LaSn intermetallic (space group Cmcm), (001) facet, 8.8 Å film / TM (remark: doubtful: it includes the strain energy of another functional's geometry) / surface formation energy: 1.0 J/m^2
strontium nickel phosphide SrNi2P2 (space group I4/mmm), (100) facet, 11.7 Å film / r2SCAN / surface formation energy: 1.1 J/m^2
zirconium niobium aluminum carbide ZrNb3Al2C2 (space group P3m1), (11-20) facet, 7.8 Å film / HSE06 (remark: doubtful: it includes the strain energy of another functional's geometry) / surface formation energy: 2.6 J/m^2
Ti3AsSe3(0001) surface (space group P63/m), 3.5 Å film / PET-OMat-S (machine-learned potential) / surface formation energy: 0.5 J/m^2
AgTeI(100) surface (space group C2/m), 10.9 Å film / HSE06 (remark: doubtful: it includes the strain energy of another functional's geometry) / surface formation energy: 0.0 J/m^2
RuPtNi2 (space group P4/mmm), (110) surface, 5.6 Å film / LDA (remark: doubtful: it includes the strain energy of another functional's geometry) / surface formation energy: 2.9 J/m^2
PtPd5 intermetallic (space group P-6m2), (11-20) facet, 8.2 Å film / EAM (force field) / surface formation energy: 1.9 J/m^2
ZrTi2Nb6 intermetallic (space group C2/m), (110) facet, 8.3 Å film / PET-MAD-S 1.6 (machine-learned potential) / surface formation energy: 2.3 J/m^2
thallium mercury tin telluride Tl2HgSnTe4 (space group I-42m), (100) facet, 4.2 Å film / r2SCAN / surface formation energy: 0.2 J/m^2
Mn2Fe5Co intermetallic (space group P-6m2), (11-20) facet, 4.9 Å film / MACE-MPA-0 (machine-learned potential) / surface formation energy: 2.6 J/m^2
In4AlP2Sb3(100) surface (space group C2), 14.6 Å film / PET-MAD-S 1.6 (machine-learned potential) / surface formation energy: 0.8 J/m^2
zirconium copper telluride Zr6CuTe2 (space group P-62m), (10-10) facet, 13.1 Å film / optB88-vdW (remark: doubtful: it includes the strain energy of another functional's geometry) / surface formation energy: 1.3 J/m^2
nickel silver silicide Ni2AgSi (space group P4/mmm), (110) facet, 7.7 Å film / LDA (remark: doubtful: it includes the strain energy of another functional's geometry) / surface formation energy: 1.7 J/m^2
Pt2AgZn2 (space group P4/mbm), (101) surface, 10.5 Å film / HSE06 (remark: doubtful: it includes the strain energy of another functional's geometry) / surface formation energy: 1.5 J/m^2
BaPtAuBi2 (space group P21/m), (010) surface, 9.8 Å film / LDA (remark: doubtful: it includes the strain energy of another functional's geometry) / surface formation energy: 0.9 J/m^2
Na5H4F(110) surface (space group C2/m), 9.5 Å film / r²SCAN+D3(BJ)-ATM / surface formation energy: 0.8 J/m^2
Ag5Se2S(100) surface (space group Imm2), 10.9 Å film / PET-OMAD-S (machine-learned potential) (remark: doubtful: the cells may differ in a second way, such as a distortion that only some of them made, so their differences needn't come from the stated change) / surface formation energy: 0.2 J/m^2
Ti4MoCo3 intermetallic (space group P4/mmm), (110) facet, 8.5 Å film / PBEsol / surface formation energy: 2.2 J/m^2
cubic potassium fluorogermanate(110) surface, 11.6 Å film / PBEsol / surface formation energy: 0.2 J/m^2
FeCoNi3 intermetallic (space group Cmcm), (001) facet, 6.9 Å film / HSE06 (remark: doubtful: it includes the strain energy of another functional's geometry) / surface formation energy: 2.0 J/m^2
niobium ruthenium phosphide NbRuP (space group Pnma), (001) facet, 3.6 Å film / r²SCAN+D3(BJ)-ATM / surface formation energy: 2.8 J/m^2
iridium nickel germanide IrNiGe2 (space group Pmc21), (010) facet, 11.9 Å film / LDA (VWN) (remark: doubtful: it includes the strain energy of another functional's geometry) / surface formation energy: 2.6 J/m^2
Lu2Pt intermetallic (space group Pnma), (010) facet, 9.2 Å film / rMS-RPBEl (remark: doubtful: it includes the strain energy of another functional's geometry) / surface formation energy: 1.2 J/m^2
Li2InSbSe4(100) surface (space group I-4m2), 11.1 Å film / PET-MAD-S 1.6 (machine-learned potential) / surface formation energy: 0.2 J/m^2